Computed values

[r²SCAN] Co (Fm3̄m), Ti_Co-O_i pair, 108-site supercell, 3.96 Å separation, 1 shared host neighbour, O coordinated by 6 Co, antiparallel moments: local magnetic moment on Ti = 0.73 μ_B, local magnetic moment on O = 0.17 μ_B